Calculated properties

Q: What does PBEsol on HSE06 geometries give for O on N's site next to Ti on Al's site in wurtzite AlN (P63mc) (charge 0, spin 1, about Cs symmetry, nucleus: Al with 3 N at 1.85 to 1.88 Å and 1 O at 1.86 Å, 3.18 Å from the atom with the most spin, mean of 2 alike) (remark: the isotropic part lacks core polarization)?
A: The isotropic ²⁷Al hyperfine coupling a is 4.47 MHz and the axial ²⁷Al hyperfine coupling b (A∥ = a + 2b) is 0.39 MHz.

Task: estimate the r2SCAN on HSE06 geometries result for Ni on Al's site in α-Al2O3 (R-3c) (charge -1, spin 1, about C3 symmetry, nucleus: Al with 6 O at 1.81 to 1.99 Å, 3.21 Å from the atom with the most spin, mean of 3 alike) (remark: the isotropic part lacks core polarization).
Answer: isotropic ²⁷Al hyperfine coupling a -0.87 MHz and axial ²⁷Al hyperfine coupling b (A∥ = a + 2b) 0.51 MHz